- Zn3SnPb2As3Sb3 (Cm): PET-MAD-S 1.6 (machine-learned potential) formation energy -0.08 eV/atom
- CrNi2Al (P4/mmm): r²SCAN volume 12.1 Å³/atom
- 15R-ZnS, +0.75% uniaxial strain along [0001]: r²SCAN electron effective mass 0.20 m_e [measured: unstrained ZnS (phase not stated): electron mass = 0.28 m_e (at Γ)]
- Zr6CrSb2 (P-62m), -1.5% uniaxial strain along [1-100]: r²SCAN volume 21.5 Å³/atom
- Sc6Ru3Ir2 (Immm): SevenNet-l3i5 (machine-learned potential) volume 18.5 Å³/atom
- ordered Mg0.5Cd0.25Zn0.25S (P3m1), P3m1 order with 30% unlike pairs: r2SCANh calculated band gap 3.05 eV
- Os2B3 (P63/mmc): HSE (remark: doubtful) elastic constant C13 202.7 GPa
- CsSrBi (P4/nmm), at 3 GPa: r²SCAN volume 43.6 Å³/atom
- LaCuTa2O7Cl (P4/mmm): GGA-PBEsol density of states within about 0.4 eV of the Fermi level 0.167 states/eV per atom, spin polarisation near the Fermi level 3.39 %, largest spin moment on one atom 0.324 μB [measured: LaCuTa2O7Cl (phase not stated): ordered moment = 0.69 μB (for Cu, neutron diffraction)]
- ordered Cd0.25Hg0.5Zn0.25S (P3m1): HSE calculated smallest direct gap 1.143 eV, hole mass (harmonic mean over directions) 0.319 m_e
- La2MnAlO6 (P4/mmm): DFT-LDA magnetic moment 0.40 μB/atom
- Ti3WCo2Ge3 (Amm2): r²SCAN formation energy -0.50 eV/atom